Simulation summary

## Sn2TeSe4S2 (space group C2)
HSE06+D3(BJ) results
hole eff. mass (directional harmonic avg.): 0.457 mₑ
Hill shear modulus: 21.23 GPa
Hill Young's modulus E_H: 53.69 GPa
highest Γ-point phonon frequency of the simulation cell: 306.0 cm⁻¹
alloy formation enthalpy from the P-31m parent compounds Sn2TeS6 and Sn2TeSe6: 3.636 meV atom⁻¹
Poisson's ratio from the Hill-averaged bulk and shear moduli: 0.264